Formula  Symmetry  Case  Method  Remark  Surface energy γ [J m⁻²]
Ga3Rh(NO2)4(NO3)16  P1  (010) surface  r²SCAN+rVV10  perhaps lowered by a distortion  0.22